Simulation summary

We ran SevenNet-0 (machine-learned potential) on CdIn4Sn4 in Cm and found that its largest normal-mode wavenumber at the simulation cell's Brillouin-zone center is 86.12 cm^-1.

We ran r2SCAN+SOC on Cs substituting for K in FrK2As in Fm-3m (1 in 16) (remark: doubtful: it includes the strain energy of another functional's geometry) and found that its substitution energy is 0.17 eV.

When a (010)-oriented ZrTi4Ir surface in C2/m (4.5 Å film) is calculated with DFT-HSE06, the average DOS within approximately ±0.2 eV of the Fermi level is 0.733 states/eV per atom.

We ran DFT-r2SCAN on AgAuCu4Ga2Te8 in Imm2 and found that its atomic volume is 27.4 Å³/atom.

We ran MACE-MPA-0 (machine-learned potential) on Sc3GaO in Cmcm and found that its θ_D^el is 480.3 K.

We ran DFT-r2SCAN on the (101) surface of KGaPo2 in I4/mcm (5.5 Å film) and found that its ionization potential (IP) is 4.44 eV.

We ran DFT-r2SCAN on a Ge substitutional on O (site 3 of 3) in SrTa4O11 in P6_322 (1 in 22) and found that its substitution energy is 8.22 eV.

We ran r2SCAN+D3(BJ) on a (100)-oriented Zn2SnGeAs4 surface in I-4 (11.5 Å film) and found that its EA is 4.61 eV.

We ran DFT-PBEsol on K2NiPbN6O12 in Fm-3 and found that its maximum local spin moment is 1.354 Bohr magnetons.

We ran SCAN+rVV10 on a thin (001)-oriented layer of TaNb2 (about 10 Å thick, with Hf for the outermost Nb) (remark: doubtful) and found that its average DOS within approximately ±0.2 eV of the Fermi level is 1.167 states/eV per atom.

We ran DFT-r2SCAN on MgPd3O6 in Cmmm and found that its lattice constant a is 7.090 Å, its lattice parameter b is 9.878 Å and its unit-cell parameter c is 3.130 Å.

When the neutral Pd vacancy (10-fold site) in Pd5Sn7 in I4mm (36-atom cell, Sn-rich) is calculated with DFT-HSE06 (remark: doubtful: it includes the strain energy of another functional's geometry), the ΔE_f is 0.38 eV.

When Sr4Ru2CoNiSi4 in I-42m is calculated with DFT-r2SCAN, the v_t (polycrystal) is 2.596 km s⁻¹ and the θ_D^el is 294.9 K.

We ran r2SCAN+rVV10 on a 2D form of ScTl5S4 in C2/m (1 layer) and found that its ionization potential (IP) is 4.48 eV.

When a neutral lattice vacancy (site 1 of 4) in aluminum in P31m (54-atom cell) is calculated with HSEsol, the average DOS within approximately ±0.4 eV of the Fermi level is 0.391 states/eV per atom.

When a C substitutional on N (next to 3 Hf, 1 Sc and 2 Zr) in ScHf2ZrN4 in P2/m (1 in 16) is calculated with MACE-MPA-0 (machine-learned potential), the substitution energy is 1.48 eV.

When the (010) surface of VWAsP in Pmn21 (5.7 Å film) is calculated with r2SCAN+D3(BJ)-ATM, the work function is 4.96 eV.

When FeCoSi in Pnma is calculated with HISS, the average DOS within approximately ±0.4 eV of the Fermi level is 0.227 states/eV per atom, the spin polarization P close to the Fermi level is -9.83 % and the maximum local spin moment is 3.008 Bohr magnetons.

When Hf2IrPd in Cmcm is calculated with N12, the calculated bandgap is 0.00 eV.

When a Zn substitutional on Cd in MgCdSe2 in Pmc2_1 (1 in 8) is calculated with DFT-r2SCAN, the lattice constant a is 4.262 Å, the lattice parameter b is 7.356 Å, the unit-cell parameter c is 6.926 Å, the mean dopant-site bond length (CN = 4) is 2.482 Å and the relative change in volume per atom is -1.446 %.

When a (0001)-oriented Ce3Rh2 surface in R-3 (10.6 Å film) is calculated with DFT-r2SCAN (remark: doubtful: it includes the strain energy of another functional's geometry), the γ_surf is 0.92 J/m².

We ran DFT-PBEsol on K3CuC4N4 in R3c and found that its calculated largest energy gap near the Fermi level is 4.222 eV and its calculated energy separation between the highest filled and lowest empty states is 4.222 eV.

We ran DFT-PBEsol on yttrium scandate in R-3 and found that its atomic volume is 12.8 Å³/atom.

We ran DFT (LDA) on a (010)-oriented Ga3Al2NP4 surface in Cm (5.6 Å film) and found that its ionization potential (IP) is 5.72 eV.